[DFT-r2SCAN] V3CrB4 (Pmm2, #25): G = 247 GPa, E = 579 GPa, Poisson ratio = 0.17, D_calc = 5.87 g/cm3, bulk modulus = 295 GPa, universal anisotropic index = 0.11
[r²SCAN+U] GaCrO3 (C2/c, #15): G = 81.1 GPa, E = 213 GPa, Poisson ratio = 0.32, D_calc = 5.35 g/cm3, bulk modulus = 192 GPa, universal anisotropic index = 0.32
[r²SCAN+U] CaFeSn2O6 (P42/nmc): G = 90.0 GPa, E = 232 GPa, Poisson ratio = 0.29, D_calc = 6.03 g/cm3, bulk modulus = 184 GPa, universal anisotropic index = 0.03
[DFT-r2SCAN] Sr2Rh4CuSn3 (P-4m2, #115): G = 32.0 GPa, E = 87.0 GPa, Poisson ratio = 0.36, D_calc = 7.90 g/cm3, bulk modulus = 101 GPa, universal anisotropic index = 0.23